Computed values

* Ba₄InNbO₈ (C2/m, No. 12), +3% equibiaxial strain in (100), other strain components zero: r2SCAN calculated smallest direct gap 3.291 eV
* SnZnO₂ (P3m1, No. 156): r2SCAN calculated smallest direct gap 0.759 eV